{"compound": "perovskite SrIrO3", "space_group": "Pnma", "system": "(001) surface, 8.3 Å film", "method": "hybrid DFT (HSE06)", "remark": "doubtful: it includes the strain energy of another functional's geometry", "surface energy σ [J/m²]": 1.30}
{"compound": "rock-salt ZrN", "space_group": "Fm-3m", "system": "Ru substituting for Zr, 6.25% Ru", "method": "DFT (r2SCAN)", "D(E) averaged from about 0.4 eV below to about 0.4 eV above EF [states/eV per atom]": 0.352}
{"compound": "tetragonal TiNbMoAl (110)", "space_group": "P4mm, no. 99", "system": "d_slab = 4.6 Å", "method": "DFT (r2SCAN)", "surface energy σ [J/m²]": 2.25}
{"compound": "Ba4PtP", "system": "(001) slab, about 10 Å thick, orientation given in the ordered crystal's axes, with gold in place of the outermost platinum", "method": "DFT (r2SCAN)", "D(E) averaged from about 0.2 eV below to about 0.2 eV above EF [states/eV per atom]": 0.965}
{"compound": "triclinic Pb2Cd5Te7", "space_group": "P1, no. 1", "system": "neutral cadmium monovacancy (V_Cd) (site 1 of 5), relative to the pure elements, supercell of 28 atoms", "method": "DFT (r2SCAN)", "remark": "doubtful: it includes the strain energy of another functional's geometry", "energy of formation [eV]": 1.93}
{"compound": "triclinic Y3Sc2AlPN5", "space_group": "P1, no. 1", "system": "dopants on mutually distant sites", "method": "DFT (r2SCAN)", "pair association energy (negative favors association) [eV]": 0.346}
{"compound": "tetragonal BeAg2GeSe4", "space_group": "I-4, no. 82", "method": "hybrid DFT (HSE06)", "calculated width of the largest electronic gap close to EF [eV]": 1.695, "calculated highest occupied to lowest unoccupied eigenvalue gap [eV]": 1.695}
{"compound": "orthorhombic Ti6InBi", "space_group": "Amm2, no. 38", "system": "neutral bismuth monovacancy (V_Bi), relative to the pure elements, supercell of 32 atoms", "method": "PET-OMat-S (machine-learned potential)", "energy of formation [eV]": 3.03}
{"compound": "monoclinic Co6AgCu", "space_group": "C2/m, no. 12", "system": "neutral antisite silver on the cobalt sublattice (Ag_Co) (next to 3 Ag, 8 Co and 1 Cu), 32 atoms per supercell", "method": "BEEF-vdW", "D(E) averaged from about 0.4 eV below to about 0.4 eV above EF [states/eV per atom]": 1.103, "spin polarisation near the Fermi level [%]": -73.21, "total spin moment per cell [μB]": 38.05, "max. atomic spin moment ms [μB]": 1.687}
{"compound": "monoclinic La2ZnTiO6 (lanthanum zinc titanate)", "space_group": "P21/c, no. 14", "system": "hafnium on the lanthanum site (Hf_La), sublattice concentration 1/8", "method": "hybrid DFT (HSE06)", "remark": "doubtful: two programs disagree under PBEsol", "substitution energy E_sub [eV]": 1.90}
{"compound": "Cs2NiPo2", "space_group": "Immm", "system": "(100) surface, 7.9 Å film", "method": "DFT (PBEsol)", "surface energy σ [J/m²]": 0.37}
{"compound": "orthorhombic NaLiTe (001)", "space_group": "Pnma, no. 62", "system": "d_slab = 8.3 Å", "method": "DFT (r2SCAN)", "E_vac − E_CBM [eV]": 1.52}
{"compound": "FeAl", "space_group": "Imma", "system": "(001) surface, 12.2 Å film", "method": "r2SCAN+rVV10", "net spin moment [μB per atom]": 1.19}
{"compound": "tetragonal Pd4Cu5", "space_group": "I4/mmm, no. 139", "method": "WC", "D(E) averaged from about 0.2 eV below to about 0.2 eV above EF [states/eV per atom]": 0.522}
{"compound": "tetragonal spinel nickel chromite", "system": "lithium on the nickel site (Li_Ni), sublattice concentration 1/4", "method": "DFT (r2SCAN)", "remark": "doubtful: it includes the strain energy of another functional's geometry", "substitution energy E_sub [eV]": -3.74}
{"compound": "rhombohedral Fe4Ni", "space_group": "R-3m, no. 166", "method": "MACE-MPA-0 (machine-learned potential)", "lowest ω_opt(Γ) (< 0 if imaginary) [cm⁻¹]": 53.98}
{"compound": "monoclinic ZrTiMo2C4 (010)", "space_group": "C2/m, no. 12", "system": "d_slab = 7.7 Å", "method": "BEEF-vdW", "remark": "doubtful: it includes the strain energy of another functional's geometry", "surface energy σ [J/m²]": 2.89}
{"compound": "rhombohedral Ba6Ni5O15", "space_group": "R32, no. 155", "method": "AM05", "remark": "doubtful", "calculated width of the largest electronic gap close to EF [eV]": 0.364}
{"compound": "Ti3Al", "space_group": "P63/mmc", "system": "Hg substituting for Al, 1 in 12", "method": "TM", "remark": "doubtful: it includes the strain energy of another functional's geometry", "substitution energy E_sub [eV]": 0.94}
{"compound": "tetragonal Ti2TaRh3", "space_group": "P4/mmm, no. 123", "method": "DFT (PBEsol)", "cell volume per atom [Å^3/atom]": 14.7}
{"compound": "tetragonal Y5SnS4", "space_group": "I4/m, no. 87", "system": "bromine on the sulfur site (Br_S), sublattice concentration 1/12", "method": "DFT (r2SCAN)", "lattice parameter a [Å]": 9.020, "length of lattice vector c [Å]": 5.733, "mean distance between the dopant and its 6 nearest neighbours [Å]": 3.058, "volume change per atom [%]": 1.238}
{"compound": "trigonal HfNbWC3", "space_group": "P3m1, no. 156", "system": "titanium on the hafnium site (Ti_Hf), sublattice concentration 1/4", "method": "DFT (r2SCAN)", "remark": "doubtful: the cells may differ in a second way, such as a distortion that only some of them made, so their differences needn't come from the stated change", "substitution energy E_sub [eV]": -0.16}
{"compound": "MgPt4PdSb", "space_group": "P4/mmm", "system": "neutral Pd-on-Sb antisite, 28-atom cell, from the pure elements", "method": "DFT (PBEsol)", "remark": "doubtful", "energy of formation [eV]": 2.57}
{"compound": "monoclinic Mo2STeSe2", "space_group": "Pm, no. 6", "method": "DFT-LDA", "D(E) averaged from about 0.4 eV below to about 0.4 eV above EF [states/eV per atom]": 0.358}